| crystal | symmetry | case | theory | remark | result |
|---|---|---|---|---|---|
| Si(100)-(2×1), with one NH2 and one H on each dimer, and every NH2 on the same side of the row | - | etch step (*Si)2(*SiH)Si(NH2) + H2O(g) + H2O(g) → (*Si)2Si(NH2)(OH) + *SiH2 + H2O(g) (H2O breaking the Si-Si dimer bond, with a second H2O as the proton's relay), 1.18 nm² cell | r²SCAN+rVV10 | its k-points omit Γ, so the gap may be too wide | vacuum-referenced highest occupied eigenvalue of the slab prior to the step -4.54 eV; slab LUMO energy vs. vacuum before the reaction step -3.02 eV; vacuum-referenced energy of the slab's highest occupied state after reaction and desorption of any volatile product -4.46 eV; lowest unoccupied energy level of the slab relative to vacuum after the reaction step and removal of any gaseous product -2.89 eV |
| lone Pt adatom on an octahedrally coordinated (1T) HfSe2 monolayer | - | - | transition-state theory on PBEsol with r²SCAN+rVV10's prefactor | the same calculation in r2SCAN+rVV10 missed its lab check on barriers | Γ_hop per path in the easiest direction at 25 °C 35 s⁻¹; Γ_hop per path in the easiest direction at 100 °C 5100 s⁻¹; Γ_hop per path in the easiest direction at 250 °C 1.5e+06 s⁻¹; Γ_hop per path in the easiest direction at 400 °C 3.6e+07 s⁻¹ |
| reaction Ni(EtCp)2* → Ni(cyclo[C(CHCH3)CHCHCHCH])(EtCp)* + H* on Ni(111) | - | - | harmonic transition-state theory on RPBE//rev-vdW-DF2 | an adsorbate's ring lies on the surface, and has nearly left its metal | base-10 logarithm of the per-site reverse rate constant in s⁻¹ at 300 °C and unit coverages 6.3 |
| single titanium adatom at an A-type step, with its square microfacet, on Mg(0001) | - | - | transition-state theory on RPBE with r²SCAN+rVV10's prefactor | the same calculation in r2SCAN+rVV10 missed its lab check on barriers; the adatom is metastable, as it's lower once it enters or rearranges the surface; the prefactor is assumed, and may be tenfold off; only a scale, as the barrier is under 3 kT | per-path rate constant for interlayer exchange down the step at 25 °C 1.9e+12 s⁻¹; per-path rate constant for interlayer exchange down the step at 100 °C 1.9e+12 s⁻¹; per-path rate constant for interlayer exchange down the step at 250 °C 1.9e+12 s⁻¹; per-path rate constant for interlayer exchange down the step at 400 °C 1.9e+12 s⁻¹ |
| monoclinic ZrO2 | - | complex formed by Zr-site Hf and Zr-site Nb, charge -1, spin 1, about C1 symmetry, nucleus: Zr with 7 O at 2.07 to 2.26 Å, 3.43 Å from the atom with the most spin | r²SCAN on HSE06 geometries | hardly checked against measurements for such a metal; the isotropic part lacks core polarization; in a test radical the isotropic part was over 25% off the all-electron value | ⁹¹Zr anisotropic hyperfine coupling constant b (A∥ = a + 2b) 0.21 MHz |
| gaseous SbCl2(NiPr2) | - | name: dichloro(diisopropylamido)antimony | binary-encounter-Bethe (BEB) theory on G0W0 levels//ωB97X-D3(BJ) | this method missed its lab check | maximum total electron-impact ionization cross section 31.2 Å² |
| a single Al adatom on Rh(110) | - | - | transition-state theory on RPBE with PBEsol's prefactor | the same calculation in r2SCAN+rVV10 missed its lab check on barriers; the prefactor is assumed, and may be tenfold off | exchange rate per path with a surface atom at 25 °C 690 s⁻¹; exchange rate per path with a surface atom at 100 °C 60000 s⁻¹; exchange rate per path with a surface atom at 250 °C 9.7e+06 s⁻¹; exchange rate per path with a surface atom at 400 °C 1.6e+08 s⁻¹ |
| VN | P-6m2, hexagonal | vacancy-mediated migration of Bi, V-site substitutional–vacancy pair, vacancy also on the V site | r2SCAN | a structure wasn't relaxed in its final electronic state | Bader charge on Bi in the most stable configuration 1.41 e; local magnetic moment on Bi in the most stable configuration 0 μB; relaxation volume in the lowest-energy state 10.6 Å^3; shortest Bi-N distance in the lowest-energy state 2.18 Å; shortest Bi-V distance in the lowest-energy state 2.80 Å |
| non-crystalline In–Ga–Zn oxide with [In]:[Ga]:[Zn] = 2:3:1 | - | O atom (bonded to 2 In and 2 Ga; 2.97 Å from the defect) at interstitial H (charge +1; as a hydroxyl; nearest metals Ga at 2.4 Å, Ga at 2.5 Å, Ga at 3.2 Å, Ga at 3.2 Å and In at 3.5 Å) | HSE06 on r²SCAN geometries | such values missed their lab check; a learned potential made the glass; includes a lasting rearrangement of the glass | ¹⁷O quadrupole coupling constant (C_Q) -3.51 MHz |
| non-crystalline In–Ga–Zn oxide with [In]:[Ga]:[Zn] = 10:1:1 | - | In atom (bonded to 5 O; 3.50 Å from the defect) at an O vacancy with one H 2.5 Å away (charge -1; as H on metal; the missing O was bonded to 2 In and 1 Ga; the metals nearest to the vacant site are In at 1.4 Å, Ga at 1.6 Å, In at 2.2 Å, In at 3.2 Å and In at 3.5 Å) | HSE06 on r²SCAN geometries | such values missed their lab check, which had only other elements; a learned potential made the glass; metals trap two of the electrons, and in HSE06 such forms are almost never as stable as charge +1 | ¹¹⁵In C_Q -227 MHz |
| Si on C's site near the interface of nitrided SiO2 on 4H-SiC(11-20) | - | 5.3 Å into the 4H-SiC from interface 2, at a site bonded to 4 Si | HSE06 | one site in one model; shallow levels aren't counted | trap charge state in equilibrium with EF at Ev of 4H-SiC 1 e; thermodynamically stable charge state with the Fermi level at the 4H-SiC CBM 0.00 e |
| Ga(OH)F(H2O)-NHGa(OH)2(H2O) cluster model of GaN at the intermediate of its aqueous Ga-N bond cleavage by HF with H3O⁺ | - | 3 further explicit waters, etchant at 1 mol/L, its parts already together, a path on which the metal first binds the new group; at this point: with the bond whole and a new group other than water on the metal | ωB97M-V/SMD//B3LYP-D4 | - | Ga-N Wiberg bond order (bond to the leaving group) 0.54; charge of the central Ga in Knizia's intrinsic atomic orbital scheme 1.43 e; IAO partial charge of the leaving nitrogen atom -0.95 e |
| reaction of OH⁻ with SiF3-CH2F in water that breaks the Si-C bond (cluster model of an as-made or post-plasma low-k film) | - | plus 3 explicit H2O, etchant conc. 1 M, proceeding associatively | ωB97M-V/C-PCM//B3LYP-D4 | this method missed its lab check | Gibbs free energy barrier at 25 °C (largest rise from the reactants or any preceding minimum) 128.6 kJ/mol; base-10 logarithm of the per-bond Eyring rate in s⁻¹ at 25 °C and an etchant concentration of 1 mol L⁻¹ -9.7 |
| Si-Si bond cleavage in Si(OH)3-Si(SiH3)3 (a cluster model of silicon) by HF in aqueous solution | - | plus 3 explicit H2O, etchant conc. 1 M, proceeding associatively | PBE0-D3(BJ)/SMD//B3LYP-D4 | this method missed its lab check | Gibbs free energy barrier at 25 °C (largest rise from the reactants or any preceding minimum) 55.1 kJ/mol; base-10 logarithm of the per-bond Eyring rate in s⁻¹ at 25 °C and an etchant concentration of 1 mol L⁻¹ 3.1 |
| N dangling bond backed by two Si in which S replaces the N, near the interface of Si2N2O on Si(001) | - | 0.4 angstroms inside the Si2N2O (amorphous) from interface 1 | HISS | one site in one model; a metastable level in HSE06; the defect moves or rebonds away from this site; a nearby site is lower; a lower state of another sort isn't counted; includes a wider rearrangement of the stack; its depth differs with its charge; the same calculation in HSE06 missed its lab check | Et − Ev (+2/+1), Si 1.01 eV |
| a Ge dangling bond (backed by two Si and one Ge) near the interface of SiO2 on relaxed Si0.75Ge0.25(001) | - | 0.9 Å into the Si0.75Ge0.25 from interface 1, total charge 0, reaction: Ge-H → bare Ge + H in a nearby bond | RPBE + transition-state theory with a kT/h prefactor | one path at one site in one model; the same calculation in HSE06 missed its lab check | log10(k_forward [s⁻¹]), ZPE included, at 125 °C -10.8; log10(k_forward [s⁻¹]), ZPE included, at 400 °C -0.9 |
| Pd2Al3 | P-3m1 | O at a vacancy of Pd near Pd on Al's site, replacing one 1a Al atom | r2SCAN | probably only metastable against splitting into two defects | defect relaxation volume (180-site supercell) -2.1 Å^3; minimum interatomic distance between the defect atom and Al 1.80 Å; Bader charge of the O defect atom -1.81 e |
| amorphous ternary oxide containing indium and gallium in a mole ratio of 3 to 1 | - | mean spectrum of 8 random O atoms, sample 7, generated by quenching, no defect introduced, smeared by 1 eV, energy axis anchored to the peak position measured for ZnO | r²SCAN with half a core hole | such values missed their lab check; a learned potential made the glass | O K-edge onset energy (σ = 0.25 Mb) 531.83 eV; O K-edge XAS centroid (528–548 eV) 538.65 eV; oxygen K-edge absorption peak energy (1st of 2 peaks) 534.2 eV; position of the 2nd of 2 oxygen K-edge absorption peaks 538.8 eV |
| Sb2Te3 | R-3m, rhombohedral | tetradymite structure, [10-10] tension, transverse and shear stresses relaxed | r²SCAN+rVV10 | on a k-mesh that may miss the band edges; past the first instability in r2SCAN+rVV10 | calculated Eg at 7.5% strain in tension 0.00 eV; calculated Eg at 10% strain in tension 0.00 eV; calculated Eg at 11.2% strain in tension 0.00 eV; calculated Eg at 12.5% strain in tension 0.00 eV; calculated Eg at 15% strain in tension 0.00 eV; calculated Eg at 17.5% strain in tension 0.00 eV |
| freestanding (112)-oriented tetragonal Hf0.5Zr0.5O2 (P42/nmc) thin film with a thickness of 8 cation layers | - | cations ordered in alternating Hf and Zr planes, 1 HCl added to each face of the 37 Å² surface cell, Miller indices for a 3.6 × 3.6 × 5.2 Å cell | r²SCAN+rVV10 | not checked against measurements; it may have no barrier to the lower form; only metastable | surface stress along the 5.06 Å cell edge (tensile positive) -1.56 N/m; surface stress in the in-plane direction orthogonal to the 5.06 Å edge of the surface cell (positive values tensile) 2.16 N/m; abs. shear surface stress (along the 5.06 Å cell axis) 0.64 N/m |
| gaseous Ru(EtCp)Me | - | name: (ethylcyclopentadienyl)(methyl)ruthenium | G0W0@ωB97X-D3(BJ)//ωB97X-D3(BJ) | not checked against measurements | EB of occupied level 19 (numbered from the HOMO, degenerate levels grouped) 24.6 eV; EB of occupied level 20 (numbered from the HOMO, degenerate levels grouped) 27.0 eV |
| C in a subsurface interstitial site of stepped Ru(10-15) | - | C coverage of 1.0 atoms/nm², most favorable site at most 2.15 Å beneath the surface | r²SCAN+rVV10 on rescaled rev-vdW-DF2 geometries | the same calculation in rev-vdW-DF2 missed its lab check on pure metals | C absorption energy relative to CH4(g) − 2 H2(g) (negative if exothermic) 2.02 eV; energy difference ΔE with respect to C at the surface adsorption site 0.88 eV |
| MoP | P-6m2 | interstitial Pt | r2SCAN | - | Bader charge on Pt -1.24 e; Pt site moment, m(Pt) 0 μB; Ω_rel 23.6 Å^3; shortest platinum-phosphorus distance 2.16 Å; shortest platinum-molybdenum distance 2.63 Å |
| interstitial O near the interface of Al2O3 on Si(001) | - | 7.7 Å into the Si from interface 2, the lower (001) face of Si against Al2O3, bonded to 2 Si at charge 0, Fermi level at the VBM of Si, against O2 molecules | r2SCAN | one site in one model; not converged with the cell's size; not checked against measurements | E_form(q = 0) -2.96 eV |
| Pca2₁ Hf0.5Zr0.5O2 with Y on 6.25% and Ta on 6.25% of the cation sites | - | coherent with the (001) plane of the polar phase at 0% biaxial strain, in its own most stable orientation, one SQS supercell (Hf14Zr14Y2Ta2O64) | r²SCAN+rVV10 | - | Y effective coordination number 6.8; d_mean(Y), bond length 2.259 Å; Hf effective coordination number 6.7; d_mean(Hf), bond length 2.132 Å; Zr effective coordination number 6.7; d_mean(Zr), bond length 2.146 Å |
| Ni3Si | Pm-3m | Ar trapped at a vacancy of Ni, Ar next to 11 Ni and 1 Si, one Si atom moved from its own site to a site of Ni | r2SCAN | not checked against measurements; the lowest interstitial has a host atom off its site, which may take a high barrier to reach; in the undisturbed crystal it would dissolve less, bind to vacancies more strongly and perhaps move faster; the small cell strains the interstitial, raising its energy | Eb of interstitial Ar to the vacancy (no ZPE, Eb > 0 for attraction) 4.67 eV; Eb of interstitial Ar to the vacancy (with ZPE, Eb > 0 for attraction) 4.67 eV |
| one Nb atom filling a single Ru vacancy 2.1 Å beneath the Al/Ru-terminated (110) facet of RuAl | - | - | RPBE on rescaled rev-vdW-DF2 geometries | the same calculation in rev-vdW-DF2 missed its lab check on pure metals | substitution energy E_sub (Nb on the Ru site, elemental solid reference states) -0.37 eV; energy of segregation from the corresponding site 4.2 Å deep to this site (negative if favorable) -0.87 eV |
| cubic AlAs | - | interstitial Sn (Sn(i)) diffusion, path: the lowest for long-range travel, charge +2 | HSE06 | not checked against measurements | E_mig 0.97 eV |
| gaseous dmp | - | name: 3-dimethylaminopropyl radical | G0W0@ωB97X-D3(BJ)//ωB97X-D3(BJ) | not checked against measurements | EB of occupied level 7 (numbered from the HOMO, degenerate levels grouped) 13.8 eV; EB of occupied level 8 (numbered from the HOMO, degenerate levels grouped) 14.4 eV; EB of occupied level 9 (numbered from the HOMO, degenerate levels grouped) 14.9 eV; EB of occupied level 10 (numbered from the HOMO, degenerate levels grouped) 15.7 eV; EB of occupied level 11 (numbered from the HOMO, degenerate levels grouped) 16.3 eV; EB of occupied level 12 (numbered from the HOMO, degenerate levels grouped) 16.3 eV |
| interstitial hydrogen close to the interface of a-HfO2 on 1L WSe2 | - | 0.3 Å into the monolayer WSe2 from interface 2, bonded to 1 O at charge +1, bonded to 1 Se at charge -1, Fermi level at the VBM of monolayer WSe2, against H2 molecules | r²SCAN+rVV10 | one site in one model; not checked against measurements | E_form(q = 0) 1.86 eV; E_form(q = -1) 2.90 eV |
| RuCl2(CO)3···HI precursor complex on the gas-phase protolysis pathway to RuClI(CO)3 + HCl | - | 2S+1 = 1 | ωB97X-D3(BJ) | - | entropy minus the summed entropies of the isolated reactants, all at 1 bar and 298 K -136.3 J/(mol K); overall charge on the first reactant's atoms by Hirshfeld (stockholder) partitioning -0.25 e |
| AlH(CH3)2 adsorbed on Al-terminated Al3Ta(110) precovered with 17.9 Ta per nm² | - | in-plane cell area 1.4 nm² | rev-vdW-DF2 | it may split as it lands | nearest surface Ta distance from adsorbate Al 2.71 Å; nearest surface Ta distance from adsorbate C 2.48 Å; nearest surface Ta distance from adsorbate H 1.96 Å; longest Al-C bond length in the adsorbate 2.18 Å; Al–H bond length in the adsorbate 1.79 Å |